First-principles data

Calculations on La2ThBe3Si3 (No. 193) with GGA-PBEsol yield a PBEsol orientation-averaged coefficient of linear thermal expansion α at 300 K in the full quasiharmonic approximation of 7.6 ppm/°C, a proportion of the expansion from γ > 0 modes offset by γ < 0 modes at 300 K in PBEsol of 0.0 % and a PBEsol thermal expansion mismatch with 8 × 10⁻⁶/K (average linear coefficient from 300 to 1000 K) of 0.3 ppm/°C.